compound	system	method	remark	isotropic hyperfine coupling to arsenic-75 [MHz]	⁷⁵As anisotropic hyperfine constant b (A∥ = a + 2b) [MHz]
GaAs	B$_\text{Ga}$–V$_\text{Ga}$ complex, charge 0, spin 3/2, about Cs symmetry, nucleus: As with 1 B at 2.13 Å and 2 Ga at 2.49 to 2.50 Å, with the most spin	DD-PBE0 on HSE06 geometries	the ground state is unsure; the isotropic part lacks core polarization	62.6	53.9